DFT results

Crystal, Symmetry, System, Method, Density of states within about 0.2 eV of the Fermi level [states/eV per atom]
gold copper germanide Au2Cu8Ge, -, "(100) film, thickness ≈ 13 Å, indices referred to the ordered cell, Hg substituted for the outermost Au", LDA, 0.365
Zr3GeO, "Cmcm, No. 63", "(100) facet, slab thickness = 7.0 Å", EV93, 0.694